DFT results

Formula	Symmetry	Case	Functional	Remark	Result
a-InGaZnO4 functionalized with OH at 6.9 groups/nm²	-	O atom (in C5H8InO3; bonded to C and In; one of 2 alike) of the adsorbed product of the step O-In(acac)2* + H2O → O-In(OH)(acac)* + Hacac (earlier: In(acac)3 binds at O-H and loses acac as Hacac), areal coverage of 0.86 per square nanometer	HSE06 ΔSCF on r2SCAN+rVV10 geometries	not checked against measurements; one small patch, and a learned potential made the glass; the surface is metastable, as it has a lower form; the product may have lower forms	core-level O 1s binding-energy shift (relative to O bonded to C and In in gaseous In(acac)3) -0.06 eV
an isolated pair of neutral B and Sb atoms	-	lowest electronic state found, relative to the separate atoms	scalar-relativistic Hartree-Fock	not checked against measurements	interatomic potential at 1.5 Å 5.948 eV; interatomic potential at 1.6 Å 3.159 eV; interatomic potential at 1.8 Å 0.166 eV; interatomic potential at 2 Å -0.719 eV
F⁻ production by DEA to gas-phase C2HF5 with CF3CHF as the neutral fragment	-	parent molecule: pentafluoroethane	B2GP-PLYP-D3(BJ)//ωB97X-D3(BJ)	not checked against measurements	0 K thermochemical limit for the reaction 1.58 eV
gas-phase ion-pair formation e⁻ + AuMe(PH3) → Au(PH3)⁺ + CH3⁻ + e⁻	-	-	ωB97M-V//ωB97X-D3(BJ)	not checked against measurements	0 K thermochemical limit for the reaction 9.60 eV
O vacancy in amorphous Ga–Zn–O with a cation ratio Ga:Zn of 1:2	-	Δμ = 0 relative to ½O2, EF = CBM, sample 6 with 156 atoms	HISS	a learned potential made the glass; not checked against measurements	lowest defect formation energy over all sites, charge state +2 4.68 eV
clean NiSi(010) slab (Miller indices referred to the Pnma cell with b shortest)	-	surface Ni atom (bonded to H and 5 Si, and to Al of the adsorbate; 0.2 Å above the adsorbate-free surface's top heavy atom) beside intact adsorbed AlH3(NMe3), areal coverage of 0.89 per square nanometer	r2SCAN+rVV10	the thin slab distorts; the surface is metastable, as it has a lower form; at best metastable, as a reacted form is lower	d_Ni-H 1.60 Å; Ni-Si bond length (min) 2.35 Å; d_max(Ni–Si) 2.62 Å; distance from surface Ni to the bonded Al atom of the adsorbate 2.30 Å
amorphous SiO2 with 4.1×10¹⁴ OH/cm²	-	reaction O-H* + O-WF5* → (O)2WF4* + HF (later ligand exchange; following O-H* + WF6 → O-WF5* + HF; the grafted W is bonded to one O of the surface), 1.45 nm² surface cell	HSE06-D3(BJ)//r2SCAN+rVV10	not checked against measurements; one patch of a glass that a learned potential made	net reaction energy to the desorbed, separated products 0.78 eV; overall reaction energy to separated products, best site found 0.75 eV; energy of reaction to the adsorbed products (desorption not included) 0.45 eV; ΔE_des of the gaseous product 0.33 eV
cobalt interstitial in amorphous GeSe2	-	charge state 0, averaged over the lowest-energy site in each cell	PBEsol on r2SCAN geometries	not checked against measurements; a learned potential made the glass; the guest binds to a flaw of the glass in some cells; this method may prefer other sites	formation energy with μ_Co = E(bulk Co) -0.11 eV; insertion energy relative to an isolated Co atom -5.93 eV
gaseous AlMe(NHMe)⁺	-	cation of: methyl(methylamido)aluminium	ωB97M-V//ωB97X-D3(BJ)	-	ground-state multiplicity 1
bare Si(100), with buckled dimers (p(2×2))	-	one impact of a neutral 50 eV Ar atom, incident at 55° from the normal, on a line that passes 0.80 Å from Si at the top and 1.31 Å from Si 1.4 Å below the top, slab at 0 K, depths below the host's highest atom, negative above it	r2SCAN molecular dynamics	one trajectory, not a mean	potential energy change ΔV at 0.8 fs along the trajectory -0.02 eV; potential energy change ΔV at 5 fs along the trajectory 0.16 eV; potential energy change ΔV at 9.2 fs along the trajectory 1.04 eV; potential energy change ΔV at 13.5 fs along the trajectory 3.48 eV; potential energy change ΔV at 18 fs along the trajectory 11.54 eV; potential energy change ΔV at 19 fs along the trajectory 13.02 eV
the coincidence interface of Ir(111) with β-Si3N4(0001)	-	matched at 25:3 surface cells, rotated by 30°, Si3N4 strained by 3.2% and 3.2%	RPBE	not checked against measurements; an idealized interface	work of separation for cohesive failure in the Ir, leaving its interfacial layer bonded to the other side 3.49 J/m^2
a-Al2O3 functionalized with OH at 7.2 groups/nm²	-	surface Al atom (bonded to 5 O, and to O of the adsorbate; 1.8 Å below the adsorbate-free surface's top heavy atom) beside intact adsorbed Hf(OMe)4, areal coverage of 0.90 per square nanometer	HSE06 ΔSCF on r2SCAN+rVV10 geometries	its lab check passed, but had no case like this; one small patch, and a learned potential made the glass; the surface is metastable, as it has a lower form; partly dissociated, with a bond stretched by over 18%; a bond of the surface opens	Al 2p3/2 BE shift from the substrate signal 0.56 eV
fcc rhodium	-	O interstitial migration, path: the lowest for long-range travel	DFT (PBEsol)	this method missed its lab check	lowest principal component of the activation elastic dipole tensor, transition state minus the orientation average of the ground state (positive if the crystal expands) -6.9 eV; intermediate principal value of the saddle-point elastic dipole tensor relative to the orientation-averaged ground state (positive = expansive) 5.1 eV; largest principal value of the saddle-point elastic dipole tensor relative to the orientationally averaged ground-state dipole tensor (positive for lattice expansion) 5.1 eV
amorphous In-Ga-Zn oxide (In:Ga:Zn = 1:3:6)	-	Ga atom (bonded to 4 O; 3.97 Å from the defect) at interstitial H (charge +1; as a hydroxyl; nearest metals Zn at 2.5 Å, Zn at 2.5 Å, Zn at 2.5 Å, In at 2.6 Å and Zn at 3.1 Å)	DFT (r2SCAN)	such values missed their lab check; a learned potential made the glass; the sign means little, as η is near 1	⁷¹Ga quadrupolar coupling constant C_Q -16.5 MHz; η (EFG) 0.93
the reaction MoO2F2* + H* → MoO2F* + HF* on Mo(110) precovered with 10.7 H per nm²	-	1.12 nm² cell	RPBE//rev-vdW-DF2	the barrier may be too high, as the path starts above the reactants' lowest state; only an estimate, as no saddle converged; the clean surface's value is doubtful	coverage-induced shift of the transition-state energy from its clean-surface value, both relative to the gas phase 0.73 eV
a-In-Ga-O (In:Ga = 3:1) containing an H_i defect	-	Δμ = 0 relative to ½H2, EF = CBM, sample 6 with 180 atoms	HSE06 (relaxed in HSE06)	a learned potential made the glass; not checked against measurements	lowest defect formation energy over all sites, charge state +1 -0.98 eV; formation energy of the charge -1 defect at its most stable site, with only hydrides counted in the -1 state 0.85 eV
reaction NiCp(NO)* → Ni(cyclo[CCHCHCHCH])(NO)* + H* on Ni(111)	-	-	rev-vdW-DF2	-	C–H distance in the transition state, breaking bond 1.61 Å; rigid-slab imaginary frequency at the first-order saddle point, given as a positive number 939 cm⁻¹; net charge on the adsorbate at the saddle point (Bader partitioning) -0.70 e; change in forward activation energy on including zero-point energy -0.20 eV
gaseous TiCp2Me2	-	name: bis(cyclopentadienyl)dimethyltitanium	ωB97M-V//ωB97X-D3(BJ)	-	E(cation//cation) − E(cation//neutral) -0.67 eV; energy of the relaxed anion relative to the anion at the neutral geometry -0.25 eV
hydroxylated anatase TiO2(001), with 4.7 terminal OH per nm²	-	etch step HBr(g) → Br (on 1 Ti) + H (on 1 O) (HBr splitting its H-Br bond, starting over Ti and O), 1.28 nm² cell	rev-vdW-DF2//r2SCAN+rVV10	not checked against measurements; other bonds change too	net energy change ΔE from infinitely separated reactants to the lowest-energy product structure found for the same dissociation (whether or not bonded as in the equation) -0.47 eV
amorphous In-Ga-Zn-O (In:Ga:Zn = 1:1:2)	-	Zn atom (neighbours O at 1.93, 1.94 and 1.99 Å; H at 1.72 and 1.90 Å; nearest metal Ga at 2.91 Å; 1.72 Å from the defect) at an O vacancy holding two H (charge 0; as two H on metals; the missing O was bonded to 2 In and 2 Zn; nearest metals Zn at 1.8 Å, In at 2.2 Å, In at 2.4 Å, Zn at 3.0 Å and Ga at 3.4 Å)	r2SCAN ΔSCF	not checked against measurements; a learned potential made the glass	ΔBE(Zn 2p) relative to the Zn mean in the defect-free film -0.56 eV
amorphous Ta2O5 with 4.7 OH per 100 Å² of surface	-	reaction MoCl5 → MoCl4* + Cl* at a full inhibitor layer of (dimethylamino)trimethylsilane (bound by SiMe3(NMe2) + H* → SiC3H9* + C2H7N; 3.9 per nm²), less one molecule per cell,, 1.27 nm² supercell	r2SCAN+rVV10	an unconfirmed saddle; one patch of a glass that a learned potential made; the slab has a lower form	atoms-in-molecules (AIM) charge of the reacting Ta atom at the transition state 3.02 e; atoms-in-molecules (AIM) charge of the reacting O atom at the transition state -1.19 e; atoms-in-molecules (AIM) charge of the reacting Mo atom at the transition state 2.13 e; atoms-in-molecules (AIM) charge of the reacting Cl atom at the transition state -0.53 e
exchange reaction ZrF4(g) + Al(C2H5)3(g) → Zr(C2H5)F3(g) + Al(C2H5)2F(g)	-	-	collision-limit rate theory on ωB97M-V//ωB97X-D3(BJ)	not checked against measurements; no saddle was found, and the real rate may be far lower; the pair may be trapped as a complex	upper bound on log10(reaction probability per collision) at 100 °C (high-pressure limit) -0.6; upper bound on log10(reaction probability per collision) at 200 °C (high-pressure limit) -0.3; upper bound on log10(reaction probability per collision) at 300 °C (high-pressure limit) -0.2; upper bound on log10(reaction probability per collision) at 400 °C (high-pressure limit) -0.1
wurtzite AlN with Li on 4.17% of the cation sites and Ti on 8.33% of the cation sites	-	stress-free, one quasi-random Al42Ti4Li2N48 cell	hybrid DFT (HSE06)	-	vL along c at constant D 10.33 km/s
gaseous CuCp(C2Me2)⁻	-	doublet, anion of: (2-butyne)(cyclopentadienyl)copper	ωB97X-D3(BJ)	the ion is at best metastable	min. Cu-C distance (centre to ligand) 1.957 Å; longest Cu–C distance from the central atom to a ligand 2.882 Å; C2Me2-Cu-Cp angle 141 degrees
cobalt	P63/mmc, #194	phosphorus atoms randomly occupying cobalt lattice sites, c = 12.0/100 per lattice site, FM starting guess	DFT (PBEsol)	-	approximate relative contribution of cobalt to the PDOS at EF 99 %; approximate relative contribution of phosphorus to the PDOS at EF 1 %
zincite (zinc oxide)	-	complex of a vacancy on the Zn sublattice and a Ga-on-Zn substitution (V_Zn–Ga_Zn), charge 0, spin 1/2, about C1 symmetry, nucleus: O with 4 Zn at 1.96 to 1.99 Å, 3.01 Å from the atom with the most spin, the higher in isotropic coupling's size of 2 such	PBEsol on HSE06 geometries	-	isotropic part of the ¹⁷O hyperfine tensor -1.36 MHz; ¹⁷O anisotropic hfi parameter (A∥ − a)/2 -6.67 MHz; nuclear quadrupole coupling constant of ¹⁷O -0.56 MHz; spin-up minus spin-down electron count in the atom's Voronoi cell 0.039 electrons
solid Co(hmds)(tmeda)(C4H14NSi2) (C4H14NSi2 has SMILES C[SiH](C)[N-][SiH](C)C)	-	molecular solid, space group P21, 2 formula units in the primitive cell	PBE0-D4//rev-vdW-DF2	the same calculation in rev-vdW-DF2 missed its lab check on differences between like compounds	static-lattice sublimation energy 122.5 kJ/mol; heat of sublimation at 298 K (approximated as static energy − 2RT) 117.5 kJ/mol; D4 dispersion contribution to the static sublimation energy 132.6 kJ/mol
amorphous In-Ga-Zn-O (In:Ga:Zn = 1:2:1)	-	O atom (bonded to 1 In, 1 Ga and 1 Zn at 1.87 to 2.20 Å), no defects, quench #1	DFT (r2SCAN)	such values missed their lab check; a learned potential made the glass	electric quadrupole coupling constant C_Q of the O-17 nucleus 4.52 MHz; η (EFG) 0.33
free-standing (100) slab of polar orthorhombic (Pca21) HfO2 with 6 cation layers	-	polar axis c, 1×2 cell, bare, doped with 1 La for Hf and 1 interstitial H per 51 Å² cell, dopants in the middle layers	r2SCAN on r2SCAN+rVV10 geometries	not checked against measurements; the doped film is only metastable	energy of solution of hexagonal La2O3 with uptake of H2O and formation of monoclinic HfO2 0.698 eV per La; magnitude of the change in the vacuum-level step ΔE_vac due to doping 0.13 eV
copper	Fm-3m, #225	interstitial-interstitial N–O complex, supercell size: 108 sites	RPBE on rescaled r2SCAN geometries	not checked against measurements	binding energy Eb in the most energetically favorable arrangement identified (positive values indicate attraction) 0.078 eV
gaseous HfF(NMe2)	-	name: (dimethylamido)fluorohafnium	ωB97M-V without VV10//ωB97X-D3(BJ)	not checked against measurements	orientationally averaged static electronic polarizability 16.1 Å^3
bare Ir(111)	-	surface Ir atom (bonded to 9 Ir, and to Ru of the adsorbate; level with the adsorbate-free surface's top heavy atom) beside intact adsorbed RuCp2, coverage 0.98 per nm²	r2SCAN on r2SCAN+rVV10 geometries	partly dissociated, with a bond stretched by over 18%; at best metastable, as a reacted form is lower	ground-state Bader charge of Ir -0.09 e; net Bader charge of the core-ionized iridium atom, core-hole charge included -0.25 e